{"compound": "PtTe2", "space_group": "Cmcm", "method": "r2SCAN+rVV10", "density of states at the Fermi energy [per eV per atom]": 0.33}
{"compound": "YZr2Ti2", "space_group": "P4/mbm", "method": "r²SCAN", "density of states at the Fermi energy [per eV per atom]": 1.02}
{"compound": "Zr2PtAl3", "space_group": "P63/mmc", "method": "r²SCAN", "density of states at the Fermi energy [per eV per atom]": 0.56}
{"compound": "TlRhNpSe3", "space_group": "Cmcm", "method": "r2SCAN+rVV10", "density of states at the Fermi energy [per eV per atom]": 0.49}
{"compound": "Fe6Ge2C", "space_group": "P4/mmm", "method": "r²SCAN", "density of states at the Fermi energy [per eV per atom]": 0.46}
{"compound": "Mg5Pd4Au", "space_group": "P4/mmm", "method": "r²SCAN", "density of states at the Fermi energy [per eV per atom]": 0.35}
{"compound": "Ca16Mg12Ga", "space_group": "Cm", "method": "r²SCAN", "density of states at the Fermi energy [per eV per atom]": 0.78}
{"compound": "Cr2C", "space_group": "Pnnm", "method": "r²SCAN", "density of states at the Fermi energy [per eV per atom]": 0.30}
{"compound": "Y8BiSb5", "space_group": "I-4", "method": "r2SCAN+rVV10", "density of states at the Fermi energy [per eV per atom]": 0.58}
{"compound": "MgTi2Ir5B2", "space_group": "P4/mbm", "method": "r²SCAN", "density of states at the Fermi energy [per eV per atom]": 0.17}
{"compound": "LiV4Ru5", "space_group": "P4/mmm", "method": "r²SCAN", "density of states at the Fermi energy [per eV per atom]": 0.64}
{"compound": "Li3Sr3Ni4N4", "space_group": "Immm", "method": "r²SCAN", "density of states at the Fermi energy [per eV per atom]": 0.42}
{"compound": "ZrCuAgIn", "space_group": "F-43m", "method": "r²SCAN", "density of states at the Fermi energy [per eV per atom]": 0.34}
{"compound": "Ta4CoCu", "space_group": "P4/mcc", "method": "r²SCAN", "density of states at the Fermi energy [per eV per atom]": 1.00}
{"compound": "V5MoMn4", "space_group": "P4/mmm", "method": "r²SCAN", "density of states at the Fermi energy [per eV per atom]": 0.43}
{"compound": "BaAu2In", "space_group": "R-3m", "method": "r²SCAN", "density of states at the Fermi energy [per eV per atom]": 0.49}
{"compound": "PdAuZnAl", "space_group": "F-43m", "method": "r²SCAN", "density of states at the Fermi energy [per eV per atom]": 0.26}
{"compound": "Ba2AuUS5", "space_group": "Cmc21", "method": "r2SCAN+rVV10", "density of states at the Fermi energy [per eV per atom]": 0.35}
{"compound": "YNiIr2Si2", "space_group": "Imma", "method": "r²SCAN", "density of states at the Fermi energy [per eV per atom]": 0.31}
{"compound": "Hf2RhZn", "space_group": "P4/mmm", "method": "r²SCAN", "density of states at the Fermi energy [per eV per atom]": 0.59}
{"compound": "ZrCo2B2", "space_group": "I4/mmm", "method": "r²SCAN", "density of states at the Fermi energy [per eV per atom]": 0.34}
{"compound": "Cs2Na(CO3)2", "space_group": "R-3m", "method": "r²SCAN", "density of states at the Fermi energy [per eV per atom]": 0.74}
{"compound": "LaSc2Pt2", "space_group": "I4/mmm", "method": "r²SCAN", "density of states at the Fermi energy [per eV per atom]": 1.26}
{"compound": "Ca2Pt3InGe4", "space_group": "P-4m2", "method": "r²SCAN", "density of states at the Fermi energy [per eV per atom]": 0.38}